NbO(PO4) (P4/n) / HSE06 / calculated minimum direct energy gap 5.20 eV
Li$_{3}$LaBi$_{2}$ (P-3m1) / HSE06 / calculated minimum direct energy gap 1.06 eV / crystal density 6.59 g/cc / energy above the convex hull of competing phases -31 meV per atom
Na$_{2}$SiO$_{3}$ (Cmc2$_{1}$) / HSE06 / calculated minimum direct energy gap 6.12 eV
CdZnTeSe (R3m) / HSE06+D3 / calculated minimum direct energy gap 1.72 eV / calculated band-gap energy (incl. SOC) 1.45 eV / crystal density 5.78 g/cc / energy above the convex hull of competing phases 32 meV per atom
thortveitite (Sc$_{2}$Si$_{2}$O$_{7}$) (C2/m) / HSE06 / calculated minimum direct energy gap 6.62 eV
K$_{2}$Te$_{2}$ (P6$_{3}$/mmc) / HSE06 / calculated minimum direct energy gap 1.46 eV
AgTeO$_{3}$ (P2$_{1}$/m) / r²SCANh / calculated minimum direct energy gap 2.76 eV / crystal density 6.85 g/cc / energy above the convex hull of competing phases -6 meV per atom
UWO$_{5}$ (Pcca) / HSE06 / calculated minimum direct energy gap 0.51 eV
Cs$_{3}$Cu$_{3}$P$_{2}$ (R-3m) / HSE06 / calculated minimum direct energy gap 2.04 eV
Gd$_{3}$GaO$_{6}$ (Cmc2$_{1}$) / HSE06 / calculated minimum direct energy gap 5.41 eV / calculated band-gap energy (incl. SOC) 5.24 eV
La$_{2}$Zn$_{2}$O$_{5}$ (Pnma) / HSE06 / calculated minimum direct energy gap 3.54 eV / calculated band-gap energy (incl. SOC) 3.54 eV / crystal density 6.46 g/cc / energy above the convex hull of competing phases 74 meV per atom
CuInSnSe$_{4}$ (Imma) / HSE06 / calculated minimum direct energy gap 0.78 eV